Computed values

PdAuIn2 (space group P-3m1), (10-10) surface, 10.9 Å film by HSE → density of states within about 0.2 eV of the Fermi level 0.403 states/eV per atom
lanthanum indium oxide La$_{4}$In$_{2}$O (space group I4/mmm), (100) slab, 7.3 Å film by r²SCAN → density of states within about 0.2 eV of the Fermi level 1.241 states/eV per atom
BaScSn (space group P4/nmm), (100) surface, 12.4 Å film by HSE → density of states within about 0.2 eV of the Fermi level 0.915 states/eV per atom
Pd4Te (space group P-421c), (101) surface, 7.9 Å film by LDA (VWN) → density of states within about 0.2 eV of the Fermi level 0.789 states/eV per atom
intermetallic Hf$_{4}$RhPd (space group Cmmm) by r²SCAN → density of states within about 0.2 eV of the Fermi level 0.587 states/eV per atom
Mg2PtAl (space group P63/mmc) by GGA-PBEsol → density of states within about 0.2 eV of the Fermi level 0.293 states/eV per atom
Ge$_{3}$C (space group R-3m), (11-20) slab, 9.1 Å film by DFT-LDA → density of states within about 0.2 eV of the Fermi level 0.329 states/eV per atom
intermetallic Mg$_{3}$Pt$_{2}$PdGa$_{3}$ (space group P-62m), (10-10) slab, 12.0 Å film by r²SCAN+D3(BJ)-ATM (remark: doubtful) → density of states within about 0.2 eV of the Fermi level 0.358 states/eV per atom
V3C, (100) film, about 8 Å thick by r²SCAN → density of states within about 0.2 eV of the Fermi level 0.699 states/eV per atom, spin polarisation near the Fermi level -18.73 %, largest spin moment on one atom 1.452 μB
intermetallic Ti$_{2}$CoPd (space group P4/mmm), (110) slab, 4.0 Å film by r²SCAN (remark: doubtful) → density of states within about 0.2 eV of the Fermi level 0.812 states/eV per atom, spin polarisation near the Fermi level 19.07 %, largest spin moment on one atom 1.109 μB
Cr4Ru (space group I4/m), (100) surface, 6.4 Å film by GGA-PBEsol → density of states within about 0.2 eV of the Fermi level 1.130 states/eV per atom
palladium selenide Pd$_{3}$Se$_{2}$ (space group Cmcm), (100) slab, 7.1 Å film by r²SCAN (remark: doubtful) → density of states within about 0.2 eV of the Fermi level 0.518 states/eV per atom
lanthanum cobalt silicide LaCoSi$_{3}$ (space group I4mm), (100) slab, 6.2 Å film by WC → density of states within about 0.2 eV of the Fermi level 0.513 states/eV per atom
intermetallic PtNi$_{3}$ (space group R-3m), (10-10) slab, 4.5 Å film by HISS → density of states within about 0.2 eV of the Fermi level 0.253 states/eV per atom, spin polarisation near the Fermi level -14.55 %, largest spin moment on one atom 1.355 μB
intermetallic TaNiAl$_{2}$, (110) film, about 8 Å thick (on the ordered crystal's own axes), with Ge for the outermost Al by GGA-PBEsol (remark: doubtful) → density of states within about 0.2 eV of the Fermi level 0.378 states/eV per atom
barium lanthanum sulfide Ba$_{3}$LaS$_{4}$ (space group P2/c), (110) slab, 11.1 Å film by GGA-PBEsol → density of states within about 0.2 eV of the Fermi level 0.296 states/eV per atom
hafnium nickel silicide Hf$_{3}$Ni$_{2}$Si$_{4}$ (space group C2/m) by r²SCAN → density of states within about 0.2 eV of the Fermi level 0.317 states/eV per atom
intermetallic Au$_{4}$Al (space group Cmmm), (010) slab, 19.5 Å film by GGA-PBEsol → density of states within about 0.2 eV of the Fermi level 0.303 states/eV per atom
SrPdCuAsSb (space group P4/nmm), (100) surface, 6.8 Å film by GGA-PBEsol (remark: doubtful) → density of states within about 0.2 eV of the Fermi level 0.579 states/eV per atom
Co2PtNi2Al5 (space group P4/mmm), (110) surface, 6.0 Å film by HSE → density of states within about 0.2 eV of the Fermi level 0.395 states/eV per atom
intermetallic BaMgCu (space group P4/nmm), (100) slab, 6.5 Å film by r²SCAN → density of states within about 0.2 eV of the Fermi level 1.097 states/eV per atom
intermetallic VPd (space group P4/nmm), (001) slab, 11.9 Å film by optB86b-vdW (remark: doubtful) → density of states within about 0.2 eV of the Fermi level 1.283 states/eV per atom
monoclinic VTe$_{2}$, sheet, 1 layer by DFT-LDA → density of states within about 0.2 eV of the Fermi level 0.776 states/eV per atom, spin polarisation near the Fermi level 41.78 %, largest spin moment on one atom 1.147 μB
VFe2Pt3, (110) film, about 8 Å thick ({110} on the underlying tetragonal axes), with Co for the outermost Fe by r²SCAN (remark: doubtful) → density of states within about 0.2 eV of the Fermi level 0.773 states/eV per atom, spin polarisation near the Fermi level -28.38 %, largest spin moment on one atom 3.282 μB
intermetallic HfZr$_{2}$Ga$_{2}$ (space group P4/mbm), (100) slab, 7.2 Å film by r²SCAN+SOC → density of states within about 0.2 eV of the Fermi level 1.276 states/eV per atom
intermetallic Fe$_{2}$PtAu (space group P4/mmm), (110) slab, 5.7 Å film by DFT-LDA → density of states within about 0.2 eV of the Fermi level 0.961 states/eV per atom, spin polarisation near the Fermi level -60.58 %, largest spin moment on one atom 2.944 μB
intermetallic Pt$_{5}$Au (space group P4/mmm), (110) slab, 3.9 Å film by GGA-PBEsol (remark: doubtful) → density of states within about 0.2 eV of the Fermi level 1.586 states/eV per atom
Bi2AsS (space group R-3m), (11-20) surface, 6.0 Å film by DFT-LDA (remark: doubtful) → density of states within about 0.2 eV of the Fermi level 0.472 states/eV per atom
intermetallic Mn$_{3}$Pt (space group Pm-3m), (111) slab, 4.1 Å film by mBEEF → density of states within about 0.2 eV of the Fermi level 1.263 states/eV per atom, spin polarisation near the Fermi level 31.53 %, largest spin moment on one atom 2.647 μB
TiMo3 (space group Immm), (010) surface, 6.6 Å film by GGA-PBEsol → density of states within about 0.2 eV of the Fermi level 1.271 states/eV per atom
CoPtCu (space group I4mm), (100) surface, 6.7 Å film by GGA-PBEsol → density of states within about 0.2 eV of the Fermi level 1.080 states/eV per atom, spin polarisation near the Fermi level -62.51 %, largest spin moment on one atom 1.963 μB
In$_{4}$SbTe$_{3}$ (space group I4/mmm) by GGA-PBEsol → density of states within about 0.2 eV of the Fermi level 0.346 states/eV per atom